beta-Ga2O3 in C2/m, Na on Ga's site, octahedral Ga site, neutral, 1e20 defects/cm³, averaged over directions / HSE06 (partly with r2SCAN force constants) + T-matrix and Boltzmann transport (remark: the same calculation in r2SCAN missed its lab check; rough, as an atom is too loosely held to be harmonic) / k_L (T = 200 K) 13.5 W/(m K) / k_L (T = 400 K) 7.99 W/(m K) / k_L (T = 600 K) 5.84 W/(m K)